Ba3Ga2Si2 [Immm]; HSE06; DOS near EF (about ±0.4 eV) 0.316 states/eV per atom